First-principles data

Within r2SCAN+rVV10, GaB2N3 (Cmcm) (on the lattice of AlB2N3) is found to have an electron effective mass of 0.50 electron masses. Mg3S2Se (#164) was studied in MACE-MPA-0+D3(BJ) (machine-learned potential), where its formation energy equals -1.50 eV per atom.